At the DFT-r2SCAN level, the carbon–sodium complex (C_Si–Na_i) in alpha-quartz SiO2 (charge +1, C1 symmetry, atom: the defect's C, with 4 O as neighbours) shows an on-site force constant along the stiffest axis (all other atoms fixed) of 45.9 eV/Å², an intermediate principal value of the onsite force-constant tensor Φii (all other atoms clamped) of 38.3 eV/Å² and a minimum principal value of the onsite force-constant tensor Φii (all other atoms clamped) of 34.7 eV/Å².
According to DFT-r2SCAN, the palladium–hydrogen complex (Pd_Si–H_i) in c-Si (charge -1, C1 but nearly Cs symmetry, atom: the defect's H, with 1 Pd as neighbours) (remark: the structure may be metastable in r2SCAN; the ground state's spin is unsure) has an on-site force constant along the stiffest axis (all other atoms fixed) of 12.5 eV/Å², an intermediate principal value of the onsite force-constant tensor Φii (all other atoms clamped) of 0.53 eV/Å², a minimum principal value of the onsite force-constant tensor Φii (all other atoms clamped) of 0.25 eV/Å² and a H − D isotopic difference in harmonic zero-point vibrational energy (ZPVE) of 44 meV.
At the DFT-r2SCAN level, interstitial H in monoclinic HfO2 in P21/c (charge -1, C1 symmetry, atom: the defect's H, with 3 Hf and 4 O as neighbours) shows an on-site force constant along the stiffest axis (all other atoms fixed) of 8.60 eV/Å², an intermediate principal value of the onsite force-constant tensor Φii (all other atoms clamped) of 7.11 eV/Å², a minimum principal value of the onsite force-constant tensor Φii (all other atoms clamped) of 3.20 eV/Å² and a H − D isotopic difference in harmonic zero-point vibrational energy (ZPVE) of 69 meV.
At the DFT-r2SCAN level, the phosphorus–titanium complex (PSi–TiSi) in β-Si3N4 (charge +1, C1 symmetry, atom: the defect's P, with 4 N as neighbours) shows an on-site force constant along the stiffest axis (all other atoms fixed) of 51.3 eV/Å², an intermediate principal value of the onsite force-constant tensor Φii (all other atoms clamped) of 46.3 eV/Å² and a minimum principal value of the onsite force-constant tensor Φii (all other atoms clamped) of 40.1 eV/Å².
At the DFT-r2SCAN level, the fluorine–vacancy complex (FC–VSi) in 4H-SiC in P63mc (4H polytype, charge -3, C1 symmetry, atom: the defect's F, with 1 Si as neighbours) shows an on-site force constant along the stiffest axis (all other atoms fixed) of 27.7 eV/Å², an intermediate principal value of the onsite force-constant tensor Φii (all other atoms clamped) of 6.22 eV/Å² and a minimum principal value of the onsite force-constant tensor Φii (all other atoms clamped) of 3.76 eV/Å².